| crystal | symmetry | case | functional | remark | result | observed |
|---|---|---|---|---|---|---|
| bcc W | - | (111)-oriented surface, 14.6 Å film | r2SCAN+rVV10 | - | density of states within about 0.2 eV of the Fermi level 0.392 states/eV per atom | - |
| FeNi$_2$ | I4/mmm | (110)-oriented surface, 3.6 Å film | AM05 | - | net moment 1.46 μB per atom | - |
| In$_3$GaSb$_4$ | Pm | - | PET-OMat-S (machine-learned potential) | - | volume 34.9 Å³ per atom | - |
| IrCo | R$\bar{3}$m | neutral vacant Co site, under -1.5% of biaxial strain in the (0001) plane ({111} on the underlying cubic axes), 32-atom cell | DFT (PBE) | not the ground state | mean outward shift of the defect site's first shell of neighbours -0.009 Å; largest shift of a host atom 0.018 Å | - |
| Hf$_3$S$_4$Se$_2$ | Cm | substitutional As on the Se site (site 2 of 2), 1 in 6 | PBE+D3(BJ) | - | theoretical widest gap near the Fermi level 0.248 eV; theoretical gap between filled and empty levels 0.000 eV | - |
| YZrRu$_2$Cu$_2$ | P3m1 | - | PET-OMat-S (machine-learned potential) | - | elastic constant C44 22.94 GPa | - |
| ZrN | P$\bar{3}$m1 | substitutional S on the N site, 1 in 18 | DFT (PBEsol) | - | density of states within about 0.4 eV of the Fermi level 0.400 states/eV per atom | - |
| 2H-AlP | - | (10$\bar{1}$0)-oriented surface, 6.7 Å film | MS2 | doubtful: it includes the strain energy of another functional's geometry | surface energy 0.92 J/m² | - |
| 6H-ZnS | P63mc | (10-10) surface, 7.7 Å film | DFT (PBEsol) | - | electron affinity 4.14 eV | ZnS (cubic, F-43m): electron affinity = 3.9 eV (298 K) |
| InI | Cmcm | (010)-oriented surface, 12.5 Å film | PBE0@PBE | - | theoretical smallest direct gap 2.606 eV | - |
| Rb$_4$PdPtCl$_8$ | I4/mmm | - | HSE06@PBE | - | theoretical band gap 3.11 eV | - |
| petříčekite (CuSe$_2$) | - | (010)-oriented surface, 9.3 Å film | DFT (PBEsol) | doubtful: it includes the strain energy of another functional's geometry | surface energy 0.31 J/m² | - |
| TaNbPt$_2$SSe$_7$ | Pm | - | MACE-MPA-0 (machine-learned potential) | doubtful: it includes the strain energy of another functional's geometry | energy of formation -0.53 eV per atom | - |
| Zr$_3$CN | R3c | substitutional O on the C site, 1 in 6 | r2SCAN+D3(BJ)-ATM | - | density of states within about 0.4 eV of the Fermi level 0.541 states/eV per atom | - |
| TiTaAl4 | Amm2 | (010) surface, 3.9 Å film | optB88-vdW | doubtful: it includes the strain energy of another functional's geometry | surface energy 1.86 J/m² | - |
| B2 ScAg | Pm$\bar{3}$m | neutral vacant Sc site, 32-atom cell | DFT (PBEsol) | - | density of states within about 0.4 eV of the Fermi level 0.923 states/eV per atom | - |